First-principles data

[DFT (r2SCAN)] cadmium germanium arsenide (Aem2), biaxial ε_∥ = -0.8%, (100) plane: strain energy = 1.186 meV/atom, half-trace of the in-plane stress tensor (compression negative) = -0.889 GPa